First-principles data

We ran PBE+D3(BJ) on a free-standing 2D crystal of monoclinic WMo2Se6 (#8) (2 layers) (remark: doubtful) and found that its ionization potential is 5.02 eV.
When the (110) surface of AlN (F-43m) (6.2 Å film) is calculated with LDA, the ionization potential is 5.96 eV. Experiment gives AlN (P63mc) an ionisation energy of 9.5 eV (air-exposed epitaxial film, unchanged after sputter and anneal, synchrotron ARUPS).
When the (001) surface of LiScO2 (P41212) (9.9 Å film) is calculated with HSE, the ionization potential is 5.94 eV.
We ran HSE06@PBE on a (100) slab of tetragonal SrAgSeF (#129) (4.2 Å film) and found that its ionization potential is 5.10 eV.
We ran PBEsol+D3(BJ) on a (11-20) slab of rhombohedral InBP2 (#160) (5.4 Å film) and found that its ionization potential is 4.21 eV.
When a free-standing 2D crystal of monoclinic AgCuI2 (#11) (1 layer) is calculated with revPBE+D3(BJ), the ionization potential is 4.76 eV.
We ran LDA+SOC on the (11-20) surface of SnGe2SeTe2 (P3m1) (8.5 Å film) and found that its ionization potential is 4.99 eV.
When the (10-10) surface of wurtzite GaN (P63mc) (13.8 Å film) is calculated with GGA-PBEsol, the ionization potential is 5.76 eV. As measured, GaN (P63mc) has an ionisation energy of 7.5 eV (p-type; sum of electron affinity and band gap).
When a (100) slab of monoclinic sodium aurate (#12) (6.0 Å film) is calculated with GGA-PBE, the ionization potential is 5.68 eV.
We ran PBE+D3 on the (11-20) surface of delafossite CuInO2 (R-3m) (6.7 Å film) and found that its ionization potential is 4.70 eV.
We ran GGA-PBE on a (11-20) slab of trigonal Ga2AlP2Sb (#156) (4.1 Å film) and found that its ionization potential is 5.40 eV.
When a free-standing 2D crystal of rhombohedral ordered In0.5Ga0.5S (#160) (1 layer) is calculated with PBE+D3(BJ) (remark: doubtful), the ionization potential is 6.55 eV.